(100) LiGaS₂ surface (Pmn2₁), 5.7 Å film by PBEsol → γ_surf 0.45 J m⁻²
(001) Sc₂TaNbO₈ surface (Immm), 3.4 Å film by PBEsol → γ_surf 0.98 J m⁻²
(11-20) CuPt-ordered InGaP₂ surface, 4.0 Å film by LDA (remark: doubtful: it includes the strain energy of another functional's geometry) → γ_surf 0.77 J m⁻²
(11-20) CdHgSSe surface (R3m), 8.6 Å film by PBE → γ_surf 0.20 J m⁻²
(101) Bi₂O₂Se surface (I4/mmm), 7.4 Å film by MACE-MPA-0 (machine-learned potential) → γ_surf 0.35 J m⁻²
(010) M'-LuTaO₄ surface (P2/c), 16.2 Å film by PBEsol → γ_surf 0.73 J m⁻²
Pb4CdTe5 (I4/m), (110) surface, 14.2 Å film by r2SCAN → γ_surf 0.27 J m⁻²
(110) zinc-blende InSb surface, 4.7 Å film by PET-MAD-S 1.6 (machine-learned potential) → γ_surf 0.40 J m⁻²
FeB-type HfSi (Pnma), (100) surface, 6.8 Å film by PBEsol → γ_surf 2.66 J m⁻²
(110) PtNi₄Al₅ surface (P4/mmm), 8.2 Å film by PBE (remark: doubtful: it includes the strain energy of another functional's geometry) → γ_surf 1.55 J m⁻²
(110) EuS surface (Fm-3m), 12.1 Å film by r2SCAN (remark: doubtful: it includes the strain energy of another functional's geometry) → γ_surf 1.02 J m⁻²
(110) Heusler Ru₂FeSn surface, 4.3 Å film by WC (remark: doubtful: it includes the strain energy of another functional's geometry) → γ_surf 1.87 J m⁻²
(110) MgLiSn surface (F-43m), 4.5 Å film by LDA (remark: doubtful: it includes the strain energy of another functional's geometry) → γ_surf 0.65 J m⁻²
(11-20) In₂Ga₂AlAs₅ surface (R3m), 8.3 Å film by PBEsol → γ_surf 0.59 J m⁻²
(110) AlN surface (F-43m), 9.3 Å film by RPBE (remark: doubtful: it includes the strain energy of another functional's geometry) → γ_surf 2.33 J m⁻²
(100) NbAs surface (I4₁md), 5.2 Å film by PBEsol → γ_surf 2.59 J m⁻²
(001) Pd surface (Fm-3m), 7.9 Å film by PBE → γ_surf 1.57 J m⁻²; vs observed: Pd (fcc, Fm-3m): mean surface energy = 2.1 J/m²
(010) Na₆ZnSn₂ surface (C2/m), 11.0 Å film by r2SCAN → γ_surf 0.42 J m⁻²
ilmenite-type MgGeO3 (R-3), (10-11) surface, 8.2 Å film by PBEsol → γ_surf 1.75 J m⁻²
(311) fcc Cu surface, 7.5 Å film by r2SCAN (remark: doubtful: it includes the strain energy of another functional's geometry) → γ_surf 1.86 J m⁻²; vs observed: Cu (Fm-3m): mean surface energy = 1.78 J/m²
(11-20) RuNi surface (R-3m), 6.5 Å film by r2SCAN → γ_surf 2.72 J m⁻²
(100) ZnSiO₃ surface (C2/m), 17.6 Å film by r2SCAN (remark: doubtful: it includes the strain energy of another functional's geometry) → γ_surf 1.92 J m⁻²
Sc3InN4 (I4/mmm), (100) surface, 9.0 Å film by AM05 (remark: doubtful: it includes the strain energy of another functional's geometry) → γ_surf 1.17 J m⁻²
(0001) corundum-type In₂O₃ surface, 9.7 Å film by PBEsol → γ_surf 1.21 J m⁻²
(11-20) L11 PtPd surface, 5.6 Å film by PET-OMat-S (machine-learned potential) → γ_surf 1.80 J m⁻²
wurtzite CdO (P63mc), (10-10) surface, 12.6 Å film by r2SCAN → γ_surf 0.90 J m⁻²; vs observed: CdO (Fm-3m): mean surface energy = 0.5 J/m² (rough surface enthalpy from heat of dissolution of powder, heat of solution calorimetry)
(110) chalcopyrite CuInTe₂ surface, 6.5 Å film by LDA (remark: doubtful: it includes the strain energy of another functional's geometry) → γ_surf 0.43 J m⁻²
(101) KNi₂Se₂ surface (I4/mmm), 3.7 Å film by LDA (remark: doubtful: it includes the strain energy of another functional's geometry) → γ_surf 0.64 J m⁻²
(111) PdTe₂ surface (Pa-3), 3.8 Å film by MACE-MPA-0 (machine-learned potential) → γ_surf 0.45 J m⁻²
(110) B19 TiAu martensite surface, 7.3 Å film by PBEsol → γ_surf 1.82 J m⁻²
cuprostibite (Cu₂Sb), (100) facet, 10.1 Å film by WC (remark: doubtful: it includes the strain energy of another functional's geometry) → γ_surf 0.96 J m⁻²
(110) β-cristobalite SiO₂ surface (I-42d), 10.6 Å film by PET-OMat-S (machine-learned potential) → γ_surf 1.90 J m⁻²; vs observed: SiO2 (amorphous): mean surface energy = 0.27 J/m² (surface enthalpy)